crystal; space group; theory; remark; result
P42/mnm ZnF2(101) on I4/mmm Bi2O2Te(112); -; r²SCAN+rVV10; -; "separation work 0.398 J/m2; shortest film–substrate distance 2.58 Å; interface dipole barrier 0.774 eV"
Ni₃S₂(101̄1) [R32]/HoTl(110) [Pm3̄m] interface; -; r²SCAN+rVV10; -; "separation work 2.16 J/m2; shortest film–substrate distance 2.58 Å; contact potential difference Φ(Ni₃S₂) − Φ(HoTl) 0.894 eV"
SrF₂(110) [Fm3̄m]/Gd₃BiO₃(100) [C2/m] interface, fit 2; -; r²SCAN+rVV10; -; "separation work 0.794 J/m2; shortest film–substrate distance 2.19 Å; interface dipole barrier -1.23 eV"
C2/c Bi2Se3O10(100) on R-3 La4Ti3O12(10-14); -; r²SCAN+rVV10 with HSE06 band edges; -; "hole barrier from Bi₂Se₃O₁₀ into La₄Ti₃O₁₂ -0.723 eV; electron barrier from La₄Ti₃O₁₂ into Bi₂Se₃O₁₀ -0.527 eV"
HfS₂(0001) [P3̄m1]/WSe₂(0001) [P6₃/mmc] interface; -; r²SCAN+rVV10; -; "separation work 0.271 J/m2; shortest film–substrate distance 3.53 Å; interface dipole barrier 0.0642 eV"
Fm-3m MgO(100) on P-4m2 HgCdTe2(001) [zincblende (100)]; -; r²SCAN+rVV10; -; "separation work 0.304 J/m2; shortest film–substrate distance 3.30 Å; interface dipole barrier -0.0716 eV"
OsSi(100) [P2₁3] on SrY₂O₄(001) [Pnma]; -; r²SCAN+rVV10 with HSE06 band edges; -; "hole barrier from OsSi into SrY₂O₄ 2.77 eV; electron barrier from SrY₂O₄ into OsSi -1.74 eV"
1L-PbBi₂Te₄/1L-GeSe; -; HSE06 with r²SCAN's spin-orbit shift; unreliable, as it has next to no gap; calculated energy gap of GeSe 1.82 eV
LaScO3/YScO3 on LaScO3(001); -; a dielectric-dependent hybrid + SOC; this method failed a lab check: barrier for electrons; electron barrier from LaScO₃ into YScO₃ 0.223 eV
Pt₅Se₄(001) [P2₁/c]/CdZnTe₂(100) [P4̄m2] [zincblende (110)] interface; -; r²SCAN+rVV10; this method failed a lab check: work of separation; separation work 0.735 J/m2
Fd-3m TiW(110) [bcc (110)] on Pm-3m SrTiO3(110); -; r²SCAN+rVV10; this method failed a lab check: work of separation; separation work 2.40 J/m2
I41md NbP(101) on P-4m2 InGaAs2(100) [zincblende (110)]; -; r²SCAN+rVV10; -; "shortest film–substrate distance 2.39 Å; interface dipole barrier -0.173 eV"
MoGe; P213; DFT (r2SCAN); -; "G 116 GPa; E-modulus 292 GPa"
Al₂BiSb; I4̄2d; r²SCAN+rVV10; -; calculated VBM–CBM gap 1.1 eV
ZnTe(110) [F4̄3m]/Sr₃SiO(100) [Pnma] interface; -; r²SCAN+rVV10; -; "separation work 1.26 J/m2; shortest film–substrate distance 2.23 Å; interface dipole barrier 2.20 eV"
Os₃Hf/amorphous Al₂O₃ stack; -; DFT (r2SCAN); a learned potential made the glass; "vacuum work function of the separated metal slab 3.82 eV; work per unit area to separate the interface without relaxation 2.62 J/m2"